Calculated properties

Calculations on the V$_{\mathrm{As}}^{×}$ defect (site 1 of 3) in tetragonal Sr$_2$MgCu$_3$As$_4$ [No. 115] (40-atom cell) with MS1 yield an electronic density of states near the Fermi level (within about 0.4 eV) of 0.155 states/eV per atom.

Calculations on the Sb$_{\mathrm{Sn}}$ defect (next to 1 S, 3 Se and 2 Te) in orthorhombic Sn$_2$SSe$_2$Te [No. 44] (1 in 12) with r2SCAN meta-GGA yield an electronic density of states near the Fermi level (within about 0.4 eV) of 0.173 states/eV per atom.

With DFT (PBEsol), we obtain for the Sc$_{\mathrm{In}}$ defect in rocksalt InSe (6.25% Sc) (remark: doubtful: the k-mesh, or the interpolation on it, may be too coarse) an electronic density of states near the Fermi level (within about 0.4 eV) of 0.420 states/eV per atom.

Calculations on triclinic Hf$_2$TiMo$_3$N$_6$ [No. 1] with r2SCAN+SOC yield an electronic density of states near the Fermi level (within about 0.4 eV) of 0.291 states/eV per atom.

With r2SCAN meta-GGA, we obtain for the Ge$_{\mathrm{Ag}}^{×}$ defect (site 3 of 3) in tetragonal Sr$_2$Ag$_4$SnGe$_3$ [No. 115] (30-atom cell) an electronic density of states near the Fermi level (within about 0.4 eV) of 0.373 states/eV per atom.

Calculations on orthorhombic W$_3$Ru$_3$Pt$_2$ [No. 47] with r2SCAN+SOC yield an electronic density of states near the Fermi level (within about 0.4 eV) of 0.595 states/eV per atom.

Calculations on the Y$_{\mathrm{i}}^{×}$ defect in trigonal YIrBi [No. 157] (27-atom cell) with r2SCAN-L yield an electronic density of states near the Fermi level (within about 0.4 eV) of 0.439 states/eV per atom.

Calculations on a neutral In vacancy (next to 6 Pd) in PdIn [C2/m] (30-atom cell) with HSE06 hybrid DFT yield an electronic density of states near the Fermi level (within about 0.4 eV) of 0.326 states/eV per atom.